With r2SCAN meta-GGA, we obtain for monoclinic Pd₂Au₅In₄ [P2/m] a states at the Fermi level of 0.22 per eV per atom.
With r2SCAN meta-GGA, we obtain for Fe3Pt4Zn [Pmmm] a mean Bader basin volume (Fe) of 9.9 Å³, a mean Bader basin volume (Pt) of 18.1 Å³ and a mean Bader basin volume (Zn) of 10.2 Å³.
With r2SCAN meta-GGA, we obtain for tetragonal CrMnRh₂ [P4/mmm] a states at the Fermi level per eV per atom of its element (Cr 3d) of 0.83, a states at the Fermi level per eV per atom of its element (Mn 3d) of 0.74 and a states at the Fermi level per eV per atom of its element (Rh 4d) of 0.97.
Calculations on Cs3Y2ThS6 [C2/m] with r2SCAN+rVV10 yield a mean Bader basin volume (Cs) of 35.3 Å³, a mean Bader basin volume (Y) of 15.1 Å³, a mean Bader basin volume (Th) of 21.6 Å³ and a mean Bader basin volume (S) of 31.9 Å³.